formula; space group; case; theory; remark; result
Cu₂GaAlSe₄; I4̄; neutral V_Al center, 40-atom cell, from the pure elements; optB88-vdW; doubtful: it includes the strain energy of another functional's geometry; formation energy 2.3 eV
W₃MoSe₈; Pmm2; -; GFN1-xTB (tight binding); -; "calculated largest gap near E_F 1.202 eV; calculated energy of the lowest unoccupied state relative to the highest occupied state 1.202 eV"
WMn₂B₄; Immm; (010) face, 7.7 Å film; GGA-PBE; -; "average nearest-neighbor distance ⟨d_NN⟩ 1.952 Å; film thickness measured between the outermost atomic centers 6.300 Å; shortest interatomic distance 1.755 Å"
VReSe₄; -; 2D form; HSE; -; IP 5.5 eV